Simulation summary

mBEEF run on Ta2VS2Se4 (space group P3m1) (remark: doubtful: the cells may be in different spin or electronic states, so their differences needn't come from the stated change) finished: magnetic moment = 0.12 μB per atom
vdW-DF3-opt1 run on Pd5Bi (space group Cmme) finished: volume = 16.2 Å³ per atom
PBEsol run on FeRhPt4 (space group Amm2) finished: density of states within about 0.2 eV of the Fermi level = 1.240 states/eV per atom, spin polarisation near the Fermi level = 17.07 %, largest spin moment on one atom = 3.131 μB
HSE06 run on YNiAl4Ga2 (space group R-3m) finished: volume = 18.7 Å³ per atom
r2SCAN run on In2Cu2Hf2Se5S (space group Pm), ε_[100] = +1.5%, uniaxial finished: theoretical smallest direct gap = 0.609 eV
vdW-DF2 run on BaCaCd2Bi4 (space group Imma) (remark: doubtful: it includes the strain energy of another functional's geometry) finished: formation energy = -0.42 eV per atom
PET-MAD-S 1.6 (machine-learned potential) run on Be2ZnCd2SSe4 (space group P1), ordered Cm structure with 42% unlike-atom pairs finished: volume = 21.8 Å³ per atom
r2SCAN run on Ta2Mo4C3 (space group C2/m), C2/m order with 39% unlike pairs finished: density of states within about 0.2 eV of the Fermi level = 0.425 states/eV per atom, energy relative to the C2/m order with 50% unlike pairs = 1.070 meV/atom
MACE-MPA-0 (machine-learned potential) run on Ta2PdPtGe2 (space group Pmc2_1) finished: formation energy = -0.43 eV per atom
r2SCAN run on Cu2HgSiSeTe3 (space group Cc) finished: formation energy = -0.10 eV per atom
r²SCAN+rVV10 run on HgBe7S5Se3 (space group P3m1) finished: hole mass (harmonic mean over directions) = 0.735 m_e, median energy of the optical transitions = 7.219 eV
PBEsol run on CsRbAg6Te4 (space group C2/m), ε_[001] = +0.8%, uniaxial finished: theoretical smallest direct gap = 1.847 eV